Calculated properties

Calculations on an ultrathin sheet of 14H-PbI<sub>2</sub> (space group P3m1, No. 156) (4 layers thick) with r2SCAN+rVV10+SOC yield a cleaving energy of 0.20 J m⁻².
With PET-OMat-S+D3(BJ) (machine-learned potential), we obtain for an ultrathin sheet of YClBr<sub>2</sub> (space group C2/m, No. 12) (1 ML) a cleaving energy of 0.15 J m⁻².
With LDA, we obtain for a sheet of Ca2PbI6 (space group P-31m) (2 layers) a cleaving energy of 0.18 J m⁻².
With rVV10, we obtain for an ultrathin sheet of Ti<sub>2</sub>Sn<sub>2</sub>SSe<sub>7</sub> (space group Cm, No. 8) (2 layers thick) a cleaving energy of 0.41 J m⁻².